DFT results

## Cl2Mg2S (P-3m1)
DFT-HSE06 results
computed Eg^dir: 5.40 eV